DFT results

| crystal | symmetry | theory | remark | bulk elastic modulus [GPa] |
|---|---|---|---|---|
| BiSSbSe2 | Cm | rVV10 | - | 36 |
| B2CdO6Sr2 | C2/m | DFT-PBEsol | - | 102 |
| Al2Re3Si4 | C2 | DFT-PBEsol | - | 231 |
| Al2NiPt | I-4m2 | DFT-PBEsol | - | 186 |
| ScIn3Se4Te2 | Cm | MACE-MPA-0+D3(BJ) (machine-learned potential) | - | 32 |
| PPt3Y | P4mm | DFT-PBEsol | - | 190 |
| CdHg4S3Te2 | Cm | SevenNet-l3i5 (machine-learned potential) | - | 41 |
| MgAuZn2Se4 | I-42m | PET-OMAD-S (machine-learned potential) | doubtful: the cell is unstable against strain in DFT | 59 |